We ran PBEsol on Ba1 Se4 Sr1 Ti1 [P2_1/m] and found that its θD from elastic constants is 153.7 K.
When Rb1 Sc1 Te2 [P-3m1] is calculated with PBEsol, the θD from elastic constants is 203.0 K.
When Ag1 Ba1 Sb1 [P-6m2] is calculated with PBEsol, the θD from elastic constants is 213.2 K.
When MgHg2ZnS4 [R3m] is calculated with PBEsol, the θD from elastic constants is 214.5 K.
We ran PBEsol on Ga1 Ge1 I1 O6 [P312] and found that its θD from elastic constants is 408.9 K.
When As1 Ga2 P1 S6 Se2 [P1] is calculated with PET-OMAD-S (machine-learned potential), the θD from elastic constants is 230.5 K.
When Hf1 Mo2 Pt1 S8 [C2/m] is calculated with r2SCAN, the θD from elastic constants is 277.9 K.
We ran PBEsol on Al1 Ga1 S3 [R32] and found that its θD from elastic constants is 444.9 K.
When Na2ZnPbSeS3 [Cm] is calculated with PBEsol, the θD from elastic constants is 150.3 K.
When Nb4 Si4 Ta3 Ti1 [C2/m] is calculated with PET-OMat-S (machine-learned potential), the θD from elastic constants is 400.0 K.
When Cd1 Hf2 N1 [Cmcm] is calculated with PBEsol, the θD from elastic constants is 342.7 K.
We ran PBEsol on Ti2N2O [Cmc21] and found that its θD from elastic constants is 415.0 K.
We ran PBEsol on Au1 V2 [C2/m] and found that its θD from elastic constants is 320.3 K.
We ran MACE-MPA-0 (machine-learned potential) on K2 Ni2 S4 Sr1 [C2/m] and found that its θD from elastic constants is 220.3 K.
We ran PBEsol on B1 In2 P3 [I-4m2] and found that its θD from elastic constants is 361.3 K.
When Cd5 S3 Se1 Te1 [Imm2] is calculated with HSE06, the θD from elastic constants is 201.4 K.
When Au2 In1 Ni1 [P4/mmm] is calculated with PBEsol, the θD from elastic constants is 203.8 K.
We ran PBEsol on NbNiCu2 [P4mm] and found that its θD from elastic constants is 354.8 K.
We ran PBEsol on As1 Ga1 In1 N1 [Pmc2_1] and found that its θD from elastic constants is 327.5 K.
We ran PET-OMAD-S (machine-learned potential) on GeSi3C3Sn [Pm] and found that its θD from elastic constants is 602.2 K.
We ran MACE-MPA-0 (machine-learned potential) on In1 O3 Sb1 [Pnma] and found that its θD from elastic constants is 367.9 K.
When Ti2MoCr [Fm-3m] is calculated with PBEsol (remark: not the ground state), the θD from elastic constants is 340.1 K.
We ran PBEsol on BaSrSTe [R3m] and found that its θD from elastic constants is 227.9 K.
We ran PBEsol on Cs3Rb2AuSb2 [R-3m] and found that its θD from elastic constants is 113.5 K.
We ran LDA on N2 Si1 Zn1 [R-3m] and found that its θD from elastic constants is 800.8 K.
When Pd2 S1 Se1 [P-4m2] is calculated with r2SCAN, the θD from elastic constants is 199.1 K.
When F2 I1 Nb1 O4 [P1] is calculated with r2SCAN+D3(BJ), the θD from elastic constants is 308.4 K.
When Ag2 I4 Se1 [I4/m] is calculated with optB88-vdW, the θD from elastic constants is 120.8 K.
We ran PET-MAD-S 1.6 (machine-learned potential) on B6 Nb1 W2 [R-3m] and found that its θD from elastic constants is 565.2 K.
We ran PBEsol on Ag1 Br5 Ca2 [C2/c] and found that its θD from elastic constants is 154.7 K.
When Mg2 Na2 P1 Sb1 [P4mm] (1/1 SL) is calculated with PET-OMat-S (machine-learned potential), the θD from elastic constants is 294.8 K.
When Y2Au2Al [Cmmm] is calculated with PBEsol, the θD from elastic constants is 227.9 K.